Calculated properties

Q: What does r2SCAN+rVV10 give for a (041) slab of Hf4O in No. 64?
A: The specific surface energy is 2.23 J/m2.

Q: What does r²SCAN give for a (100) slab of Os5W11Ta16 in No. 229?
A: The specific surface energy is 3.93 J/m2.

Task: estimate the r²SCAN result for a (100) slab of RuV2Ge in No. 40.
Answer: specific surface energy 2.25 J/m2

Q: What does r2SCAN+rVV10 give for a (211) slab of SnZnSb2 in No. 122?
A: The specific surface energy is 0.67 J/m2.